| crystal | space group | system | functional | remark | result |
|---|---|---|---|---|---|
| TaMoGa | No. 107 | - | DFT (PBEsol) | - | volume 15.9 Å³/atom |
| La6Zn4AlSn | No. 139 | - | r²SCAN+SOC | - | volume 27.4 Å³/atom |
| YGaO3 | No. 161 | - | DFT (PBEsol) | - | birefringence (extraordinary less ordinary index) -0.061 |
| Cd2GeSiN4 | No. 82 | - | optB88-vdW | - | volume 12.9 Å³/atom |
| CdTlAsSe | No. 160 | - | DFT (PBEsol) | - | bulk modulus 49 GPa |
| Y6NiPdAg4 | No. 12 | - | DFT (PBEsol) | - | longitudinal speed of sound in a polycrystal 4.177 km/s; transverse speed of sound in a polycrystal 2.111 km/s; elastic Debye temperature 252.0 K |
| Ti3S2Se4 | P-3m1 | - | r²SCAN+D3(BJ) | without LO-TO splitting | highest zone-center phonon frequency 375 cm-1 |
| BaTiV2O8 | No. 12 | - | SevenNet-l3i5+D3(BJ) (machine-learned potential) | - | bulk modulus 48 GPa |
| HgInBr | No. 216 | - | HSE06 hybrid DFT | - | formation energy -0.44 eV/atom |
| Ti2VW | No. 225 | - | HSE06 hybrid DFT | - | density of states within about 0.2 eV of the Fermi level 0.824 states/eV per atom; spin polarisation near the Fermi level -6.62 %; elastic constant C11 219.2 GPa; elastic constant C12 141.4 GPa; elastic constant C44 -30.08 GPa; largest spin moment on one atom 2.396 μB |
| TaNi2 | No. 65 | with the lattice vectors of TaRh2 | r2SCAN meta-GGA | - | mean distance to the nearest neighbour 2.688 Å; mean distance from the Ni site to its 12 nearest neighbours 2.761 Å |
| Ag2InAlS2Se2 | No. 5 | - | r²SCANh | - | volume 24.4 Å³/atom |
| Sc2S3 | No. 11 | - | r2SCAN meta-GGA | - | highest zone-centre vibration of the computed cell 385.8 cm⁻¹ |
| LaCoP | No. 109 | - | r2SCAN meta-GGA | doubtful: a missing or small moment may come from starting with too little spin, or none | volume 18.8 Å³/atom |
| InAlPSb | No. 160 | - | DFT (PBEsol) | without LO-TO splitting | highest zone-center phonon frequency 419 cm-1 |
| Ba4N2HI | R-3m | - | r2SCAN meta-GGA | - | mean electron effective mass 0.75 m_e |